Simulation summary

PbSnTe2 in R3m, +1.2% uniaxial strain along [1-100] / HSE06 / lattice parameter a 4.481 Å / c 24.43 Å / density ρ 6.870 g/cm³ / average nearest-neighbor distance 3.061 Å / shortest Te–neighbor distance in the first coordination shell 3.028 Å / d_max from Te to its first coordination shell 3.393 Å
HfSSe in P3m1, -1.6% biaxial strain in the (0001) plane / r²SCAN+D3(BJ) / lattice parameter a 3.631 Å / c 18.25 Å / density ρ 6.919 g/cm³ / average nearest-neighbor distance 2.584 Å / shortest Se–neighbor distance in the first coordination shell 2.641 Å / d_max from Se to its first coordination shell 2.654 Å
CuFeHf₂ in Fm3̄m / r2SCAN / lattice parameter a 6.382 Å / density ρ 12.17 g/cm³ / average nearest-neighbor distance 2.763 Å
AlInSe₂ in Cm / PBEsol / lattice parameter a 6.433 Å / b 3.712 Å / c 7.858 Å / density ρ 5.515 g/cm³ / average nearest-neighbor distance 2.721 Å / average distance between Al and its 6 nearest neighbours 2.568 Å